* CrAsO4 (Cmmm): r²SCAN+U shifted to the HSE06 gap real part of the refractive index for E ∥ a at 589 nm 2.17, real part of the refractive index for E ∥ b at 589 nm 2.06, index of refraction along c at a wavelength of 589 nm 2.23
* trigonal F6 Ir1 K1 Na1 (P312, trigonal): r²SCAN shifted to the HSE06 gap refractive index perpendicular to the c axis at 589 nm 1.52, index of refraction along c at a wavelength of 589 nm 1.47
* monoclinic Ba1 S3 Sn2 (Pm, monoclinic): r²SCAN+rVV10 shifted to the HSE06 gap n(589 nm) at 14° from c 3.25, n(589 nm) at 14° from the a axis 3.50, real part of the refractive index for E ∥ b at 589 nm 4.21
* orthorhombic Ba3 Cl1 Ga1 Se4 (Pnma, orthorhombic): r²SCAN+rVV10 shifted to the HSE06 gap real part of the refractive index for E ∥ a at 589 nm 2.34, real part of the refractive index for E ∥ b at 589 nm 2.38, index of refraction along c at a wavelength of 589 nm 2.32
* Ba2V(BO3)2 (C2/m): r²SCAN+U shifted to the HSE06 gap RI at 589 nm (close to the ab-plane normal) 1.81, real part of the refractive index for E ∥ b at 589 nm 1.89, n(589 nm) at 7° from the a axis 1.92
* orthorhombic NdCrO3: r²SCAN+U shifted to the HSE06 gap real part of the refractive index for E ∥ a at 589 nm 2.19, real part of the refractive index for E ∥ b at 589 nm 2.17, index of refraction along c at a wavelength of 589 nm 2.20
* monoclinic O1 S1 Ti1 (P21/m, monoclinic): r²SCAN+rVV10 shifted to the HSE06 gap index of refraction along c at a wavelength of 589 nm 2.59, refractive index n at 589 nm for polarisation normal to (100) 2.86, real part of the refractive index for E ∥ b at 589 nm 3.41
* GeAt2 (R-3m): r²SCAN+rVV10 shifted to the HSE06 gap refractive index perpendicular to the c axis at 589 nm 3.81, index of refraction along c at a wavelength of 589 nm 3.52
* trigonal Br6 Li1 Pt1 Rb1 (P312, trigonal): r²SCAN+rVV10 shifted to the HSE06 gap refractive index perpendicular to the c axis at 589 nm 2.20, index of refraction along c at a wavelength of 589 nm 2.10
* monoclinic Gd4 S4 Se3 (C2/m, monoclinic): r²SCAN+rVV10 shifted to the HSE06 gap real part of the refractive index for E ∥ b at 589 nm 2.66, n(589 nm) at 50° from c 2.72, n(589 nm) at 34° from the a axis 2.73
* rhombohedral Hf1 N8 Na4 U3 (R-3m, rhombohedral): r²SCAN shifted to the HSE06 gap refractive index perpendicular to the c axis at 589 nm 2.84, index of refraction along c at a wavelength of 589 nm 2.21
* tetragonal Ca1 Mg3 N4 Si1 (I41/a, tetragonal): r²SCAN shifted to the HSE06 gap refractive index perpendicular to the c axis at 589 nm 2.18, index of refraction along c at a wavelength of 589 nm 2.11
* orthorhombic Cl8 Ir1 K3 Sn1 (Pmn21, orthorhombic): r²SCAN+rVV10 shifted to the HSE06 gap real part of the refractive index for E ∥ a at 589 nm 1.84, real part of the refractive index for E ∥ b at 589 nm 1.94, index of refraction along c at a wavelength of 589 nm 1.88
* orthorhombic Br3 O1 P1 (Pnma, orthorhombic): r²SCAN+rVV10 shifted to the HSE06 gap real part of the refractive index for E ∥ a at 589 nm 1.80, real part of the refractive index for E ∥ b at 589 nm 1.93, index of refraction along c at a wavelength of 589 nm 1.91
* orthorhombic Cl2 O3 Sb2 Zn1 (Pnma, orthorhombic): r²SCAN+rVV10 shifted to the HSE06 gap real part of the refractive index for E ∥ a at 589 nm 2.03, real part of the refractive index for E ∥ b at 589 nm 2.05, index of refraction along c at a wavelength of 589 nm 2.07
* orthorhombic F5 Ge1 In1 (Immm, orthorhombic): r²SCAN shifted to the HSE06 gap real part of the refractive index for E ∥ a at 589 nm 1.63, real part of the refractive index for E ∥ b at 589 nm 1.60, index of refraction along c at a wavelength of 589 nm 1.65
* rhombohedral Ag3 K1 Na2 P2 (R-3m, rhombohedral): r²SCAN shifted to the HSE06 gap refractive index perpendicular to the c axis at 589 nm 3.83, index of refraction along c at a wavelength of 589 nm 3.28
* monoclinic Ga1 Ir1 Se3 (P21/m, monoclinic): r²SCAN+rVV10 shifted to the HSE06 gap n(589 nm) at 41° from the a axis 3.49, real part of the refractive index for E ∥ b at 589 nm 3.63, n(589 nm) at 48° from c 4.07
* RbBBr4 (Pmn21): r²SCAN+rVV10 shifted to the HSE06 gap real part of the refractive index for E ∥ a at 589 nm 1.74, real part of the refractive index for E ∥ b at 589 nm 1.75, index of refraction along c at a wavelength of 589 nm 1.76
* KLiHg2Cl6 (R-3): r²SCAN+rVV10 shifted to the HSE06 gap refractive index perpendicular to the c axis at 589 nm 1.85, index of refraction along c at a wavelength of 589 nm 1.79
* monoclinic C7H7ClCoN2O4 (C2/c, monoclinic): r²SCAN+rVV10 shifted to the HSE06 gap refractive index n for 589 nm light polarised nearly normal to the b–c plane 1.56, real part of the refractive index for E ∥ b at 589 nm 1.65, n(589 nm) at 3° from c 1.78
* CrVO4-type VPO4 (Cmcm): r²SCAN+U shifted to the HSE06 gap real part of the refractive index for E ∥ a at 589 nm 1.78, real part of the refractive index for E ∥ b at 589 nm 1.99, index of refraction along c at a wavelength of 589 nm 1.86
* monoclinic C5H3BrOS (P21/c, monoclinic): r²SCAN+rVV10 shifted to the HSE06 gap n(589 nm) at 28° from the a axis 1.76, n(589 nm) at 28° from c 2.03, real part of the refractive index for E ∥ b at 589 nm 2.18
* monoclinic Li3 Np2 Rb1 S6 (C2/m, monoclinic): r²SCAN+rVV10 shifted to the HSE06 gap n(589 nm) at 16° from c 2.25, n(589 nm) at 23° from the a axis 2.51, real part of the refractive index for E ∥ b at 589 nm 2.75
* La3MnWO6S3 (P63/m): r²SCAN shifted to the HSE06 gap refractive index perpendicular to the c axis at 589 nm 2.58, index of refraction along c at a wavelength of 589 nm 3.28
* Ce3PuN6 (P-1): r²SCAN shifted to the HSE06 gap n(589 nm) at 48° from c 3.46, n(589 nm) at 41° from the b axis 3.76, n(589 nm) at 31° from the a axis 3.84
* monoclinic Cl8 K1 Rb2 U1 (P2/m, monoclinic): r²SCAN+U shifted to the HSE06 gap n(589 nm) at 34° from c 1.70, n(589 nm) at 35° from the a axis 1.85, real part of the refractive index for E ∥ b at 589 nm 1.88
* hexagonal Cs1 Rb1 Se2 (P-62m, hexagonal): r²SCAN+rVV10 shifted to the HSE06 gap refractive index perpendicular to the c axis at 589 nm 1.87, index of refraction along c at a wavelength of 589 nm 2.16
* monoclinic Br8 Fe2 Li1 Rb1 (C2/m, monoclinic): r²SCAN+U+rVV10 shifted to the HSE06 gap n(589 nm) at 27° from the a axis 1.97, refractive index at 589 nm nearly normal to the ac plane 1.99, n(589 nm) at 37° from c 2.01
* trigonal Ag1 F6 Sb1 (P-31c, trigonal): r²SCAN shifted to the HSE06 gap refractive index perpendicular to the c axis at 589 nm 1.50, index of refraction along c at a wavelength of 589 nm 1.52
* orthorhombic La2 N4 U1 (Pbam, orthorhombic): r²SCAN shifted to the HSE06 gap real part of the refractive index for E ∥ a at 589 nm 2.98, real part of the refractive index for E ∥ b at 589 nm 3.02, index of refraction along c at a wavelength of 589 nm 3.04
* orthorhombic Pm1 S3 Tb1 (Pnma, orthorhombic): r²SCAN shifted to the HSE06 gap real part of the refractive index for E ∥ a at 589 nm 2.84, real part of the refractive index for E ∥ b at 589 nm 2.87, index of refraction along c at a wavelength of 589 nm 2.87